Crystal & Space group & Functional & Mean density of states in a window of roughly ±0.4 eV centred on E_F [states/eV per atom] \\
\hline
TiAg2Cu3Al4 & Cm & DFT-r2SCAN & 0.476 \\